crystal; system; method; remark; principal ⁷⁵As hyperfine value (smallest in size) [MHz]; principal ⁷⁵As hyperfine value (middle in size) [MHz]; principal ⁷⁵As hyperfine value (largest in size) [MHz]
zinc-blende gallium(III) arsenide; W_Ga, charge +1, spin 1, about Td symmetry, nucleus: As with 4 Ga at 2.45 to 2.46 Å, 6.18 Å from the atom with the most spin, mean of 12 alike; HSE06; "the isotropic part lacks core polarization; in a test radical the isotropic part was over 25% off the all-electron value"; 2.33; 2.44; 3.06